crystal; symmetry; system; functional; remark; result
α-AlF3(01-12) + 1 AlF3; -; reaction Al(PMe3)2* + 3 F* → AlF3(PMe3)2(g) at the added Al atom (originally bonded to 5 F), 1.92 nm² slab cell; r2SCAN+rVV10; "not checked against measurements; a state may be metastable"; energy change on desorption of the etch product 3.63 eV
hydroxylated m-HfO2(-111) slab with 2.3 singly coordinated and 2.3 bridge-bonded OH groups per nm² of surface; -; N atom (bonded to 3 C, and to Hf of the surface) of intact adsorbed NMe3, surface concentration Γ = 0.76 nm⁻²; r2SCAN on r2SCAN+rVV10 geometries; -; "ground-state QTAIM charge of N -1.16 e; final-state Bader charge of N, including the core-hole charge -1.15 e; extra electrons in the adsorbate's Bader volumes with the core hole relative to the ground state (overestimate of charge transfer) 0.15"
monoclinic HZO; Pc; Cu substitutional on Hf, polar orthorhombic phase, Hf and Zr in alternate (001) planes, charge 0, spin 3/2, about C1 symmetry, nucleus: O with 1 Cu at 1.98 Å, 1 Hf at 2.12 Å and 2 Zr at 2.14 to 2.27 Å, 1.98 Å from the atom with the most spin; hybrid DFT (HSE06); a lower, rearranged state exists; p contribution to the site's PAW-sphere spin magnetisation 0.167 electrons
low-density amorphous InGaZnO4 (5.24 g/cm³); -; In atom (bonded to 6 O at 2.13 to 2.37 Å), non-defective cell, melt-quench realization 8; DFT (r2SCAN); "such values missed their lab check, which had only other elements; a learned potential made the glass"; "¹¹⁵In NMR quadrupolar coupling parameter C_Q 138 MHz; asymmetry parameter η of the electric field gradient tensor 0.63"
Ti at the Σ3 (111)[1-10] symmetric tilt grain boundary in fcc Ir; -; one solute atom per 0.77 nm²; DFT (r2SCAN); not checked against measurements; free-surface segregation energy, ΔE_seg^FS, relative to substitutional solute in bulk Ir, for the lowest-energy site on either fracture surface (negative = segregation favored) -0.49 eV
a-In-Ga-O (cation ratio In:Ga = 3:1); -; "13 O atoms (those within 4 Å of the defect) at an O vacancy holding one H (charge -1; as H on metal; the missing O was bonded to 3 In and 1 Ga; nearest metals In at 2.1 Å, Ga at 2.2 Å, In at 2.5 Å, In at 2.7 Å and In at 3.7 Å)"; DFT (r2SCAN); "not checked against measurements; a learned potential made the glass; it may ionize in a larger cell; metals trap two of the electrons, and in HSE06 such forms are almost never as stable as charge +1; without the cell's charged background, about 0.2 eV higher per unit of positive charge"; average defect-induced change in the initial-state O 1s binding energy of the same atoms -0.23 eV
(0001) face of bare ruthenium; -; ordered monolayer of the alkyne C20H38 (R-C≡CH → RCC* + ½ H2, R = octadecyl), molecules packed at 4.54 per nm², 2 to a cell; rev-vdW-DF2; this kind of calculation missed its lab check; z_max(molecules) − z_max(uncoated surface), excluding H atoms 20.0 Å
gaseous PS2⁺; -; singlet, rearranged, cation of: phosphorus disulfide; ωB97X-D3(BJ); -; "minimum interatomic separation between P and S 1.981 Å; sulfur–phosphorus–sulfur angle 66 deg"
two-atom system of uncharged Al and Hf in free space; -; lowest electronic state found, classical scattering, repulsive part of the potential, vs. center-of-mass energy; scalar-relativistic Hartree-Fock; not checked against measurements; "cross section for momentum transfer at an energy of 100 eV 3.99 Å²; cross section for momentum transfer at an energy of 300 eV 2.34 Å²; cross section for momentum transfer at an energy of 1000 eV 1.18 Å²; cross section for momentum transfer at an energy of 3000 eV 0.597 Å²"
aluminum nitride; -; Sn substitutional on Al, q = +1; r2SCAN + T-matrix; "not checked against measurements; the defect's scattering is probably a little low; a weak resonance can come from the cell's size"; resonance frequency for phonon scattering 4.1 THz
gas-phase ion-pair formation e⁻ + BCl(OEt) → B(OEt)⁺ + Cl⁻ + e⁻; -; -; r2SCAN-D4//ωB97X-D3(BJ); not checked against measurements; 0 K thermochemical limit for the reaction 8.42 eV
gas-phase dissociation SbCl2(NHMe)⁻ → SbCl2⁻ + NHMe; -; -; ωB97M-V//ωB97X-D3(BJ); "not checked against measurements; a ground state's spin is unsure"; fragmentation energy at 0 K 2.29 eV
wurtzite ZnO with Li on 4.17% of the cation sites and Al on 4.17% of the cation sites; -; stress-free, one quasi-random Zn44Li2Al2O48 cell, single domain; DFT (PBEsol); not checked against measurements; "elastic stiffness C11 197 GPa; elastic stiffness C12 117 GPa; elastic stiffness C13 102 GPa; elastic stiffness C33 208 GPa; elastic stiffness C44 37 GPa"
the product complex of the gas-phase reaction Hf(CH3)2Cp2 + SiF(OSiH3)3 → Hf(CH3)Cp2F + Si(CH3)(OSiH3)3; -; "singlet; second reactant: a molecular model of a fluoride; surface modeled: silica"; ωB97X-D3(BJ); -; "Si–C separation for the bond created by the reaction 1.84 Å; Mayer bond order for the silicon–carbon bond established in the course of the reaction 1.21"
isolated Mo adatom on one Au layer pseudomorphic with W(110); -; -; r2SCAN+rVV10; "this method missed its lab check on metal adatoms; the added element's arrangement is assumed"; ΔE_ads from the free atom (negative = exothermic) -2.747 eV
cubic Y2O3; Ia-3; Zn on Y's site, on the 24d site with 6 O neighbours at a mean 2.28 Å; DD-RSH-CAM; "the carriers may be the host's own; a charge may not be stable; the host's gap may be too wide; this method missed its lab check"; "transition level ε(-1/-3) measured from the VBM 6.46 eV; transition level ε(-1/-3) measured down from the CBM 0.62 eV"
amorphous Al2O3 with 7.2 OH per nm²; -; reaction O-H* + Si(nPr)Cl3 → O-Si(nPr)Cl2* + HCl (Si(nPr)Cl3 = trichloro(propyl)silane), 1.11 nm² cell; rev-vdW-DF2//r2SCAN+rVV10; "not checked against measurements; one patch of a glass that a learned potential made; other bonds change too; the slab has a lower form"; "ΔEr for forming the adsorbed products from the non-interacting reactants -1.31 eV; net reaction energy with reactants and products at infinite separation -0.87 eV; desorption energy of the gaseous by-product 0.45 eV"
monoclinic gallium(III) oxide; -; C–H complex (C_O–H_i), lowest formation energy configuration for each q; hybrid DFT (HSE06); "its two charges lie on unlike sites or axes; not checked against measurements"; "transition level ε(+3/+1) measured from the VBM 2.34 eV; pressure coefficient of the energy separation from the VBM up to the (+3/+1) level 0 meV/GPa; d[EC − ε(+3/+1)]/dP 46 meV/GPa"
third transition state in the aqueous cleavage of the Si-N bond of Si(NH2)2-NH in the ring Si(NH2)2NH(SiH2NH) (a cluster model of silicon nitride) by water; -; "3 further explicit waters, in pure water, associative path; at this point: Si-N breaks and H transfer"; B3LYP-D4/C-PCM; -; "Si(central)–N(leaving) bond length 2.147 Å; imaginary frequency (absolute value) 493 cm⁻¹"
the reaction MoNBr3* + H* → MoNBr2* + HBr* on Mo/N-terminated β-Mo2N(001); -; -; rev-vdW-DF2; this method puts whole depositions too far uphill; ΔrE for separately adsorbed species 2.15 eV
the gas-phase reaction Ge(OiPr)2 → GeH(OiPr) + Me2CO; -; -; PBE0-D3(BJ); "not checked against measurements; the saddle lies below the separated products"; "single-step enthalpy barrier at 298 K 120.2 kJ mol⁻¹; activation entropy ΔS‡ at T = 298 K and p = 1 bar for a single step -6 J/(mol K)"
adatom-bearing Rh(111); -; reaction RhCl2(CO)2* → RhCl2(CO)2(g) at the added Rh atom (originally bonded to 3 Rh), 1.55 nm² slab cell; RPBE//r2SCAN+rVV10; "not checked against measurements; its electronic state is in doubt; r2SCAN+rVV10's magnetism here may be an artefact"; energy change on desorption of the etch product 3.07 eV
4H-silicon carbide; -; B–O complex (B_C–O_C), 4H polytype, charge 0, spin 1/2, on the hexagonal site of C and the quasi-cubic site of C, about Cs symmetry, nucleus: Si with 3 C at 1.86 to 1.87 Å, with the most spin; r2SCAN on HSE06 geometries; -; atomic spin population (Voronoi partitioning) 0.463 electrons
reaction Ni(CO)3(PH3)(g) + e⁻ → Ni(CO)2(PH3)⁻(g) + CO⁺(g) + e⁻; -; -; r2SCAN-D4//ωB97X-D3(BJ); not checked against measurements; 0 K thermochemical limit for the reaction 14.44 eV
gaseous diethoxy(methyl)silane (SiHMe(OEt)2); -; "C atom (bonded to 3 H and C; one of 2 alike), single molecule in vacuum"; PBEsol ΔSCF on r2SCAN+rVV10 geometries; -; "C 1s BE (vs. E_vac, one-point calibration to experiment) 290.64 eV; XPS chemical shift of C 1s vs. C bonded to 4 H in CH4(g) -0.20 eV"
clean rutile SnO2(110) surface; -; etch step CH3Cl(g) → CH3 (on 1 O) + Cl (on 1 Sn) (CH3Cl breaking its C-Cl bond), A_cell = 1.29 nm²; r2SCAN+rVV10; sensitive to the slab's thickness; change Δp in the outward component of the cell's electric dipole moment from the starting surface to the final state with products adsorbed 0.19 e Å
gas-phase dissociative ionization e⁻ + FeCpCl(CO)2 → FeCp(CO)2⁺ + Cl + 2 e⁻; -; -; B2GP-PLYP-D3(BJ)//ωB97X-D3(BJ); not checked against measurements; 0 K thermochemical limit for the reaction 10.29 eV
(2×1) structure of the clean Si0.5Ge0.5(001) surface; -; reaction SiH2Cl2(g) → SiHCl2* + H* (dissociative adsorption) at the two atoms of one dimer (bare Si and bare Si), in-plane supercell area 2.46 nm²; r2SCAN+rVV10; one random arrangement of the alloy; "zero-point energy correction to the activation energy from the adsorbed state -0.02 eV; ZPE correction to the apparent activation barrier, measured from the separated reactants -0.01 eV; ZPE(adsorbed state before reaction) − ZPE(separated reactants) 0.01 eV; zero-point energy correction to the reaction energy from the separated reactants to the product 0.02 eV"
B-tantala; -; Bi substitutional on Ta, using elemental reference phases for the atomic chemical potentials; r2SCAN with HSE06 band edges; not checked against measurements; "formation energy with the Fermi level at midgap 8.44 eV; stable charge state q at midgap EF -2 e"
gallium(III) nitride; -; diffusion of Ga-site B via Ga vacancies, path: the lowest for long-range travel, charge -3; DFT (PBEsol); "a rival form or path lies close; not checked against measurements"; "minimum eigenvalue of ΔPij = Pij(saddle) − ⟨Pij(ground state)⟩, averaged over orientations, P being the elastic dipole tensor (positive for expansion) 3.3 eV; second-largest eigenvalue of the migration dipole tensor P_sad − ⟨Pgs⟩, ground state averaged over its orientations, positive sign for dilation 7.2 eV; largest eigenvalue of ΔPij = Pij(saddle) − ⟨Pij(ground state)⟩ averaged over orientations (positive for lattice expansion) 13.5 eV"
the reactant complex of the gas-phase oxidative addition Ru(CO)3 + CH3OH → RuH(CH3O)(CO)3; -; singlet; ωB97X-D3(BJ); -; "ΔS with respect to the free reactants at 298 K and 1 bar -157.9 J/(mol K); Hirshfeld partial charge summed over the first reactant's atoms -0.22 e"
hydroxylated monoclinic ZrO2(-111), with 4.5 bridging OH per nm²; -; "C atom (in C5H7O2; bonded to O and 2 C; one of 2 alike) of reacted acetylacetone (enol) (split into C5H7O2 (on Zr) and H (on O)), coverage 0.75 per nm²"; r2SCAN ΔSCF on r2SCAN+rVV10 geometries; "not checked against measurements; other products may be lower"; initial-state part of the C 1s shift (relative to C bonded to O and 2 C in gaseous Hacac, 1.25, 1.43 and 1.50 Å from its heavy neighbours) 0.38 eV